First-principles data

PtCu (Pm-3m, no. 221) by revPBE (remark: doubtful: it includes the strain energy of another functional's geometry) => enthalpy of formation -0.08 eV atom⁻¹
ordered Sn0.4Si0.6C (Cm, no. 8), -2.4% uniaxial strain along [010] by MACE-MPA-0 (machine-learned potential) => energy relative to the unstrained structure 6.547 meV per atom, stress along the uniaxial loading direction (positive for tension) -7.012 GPa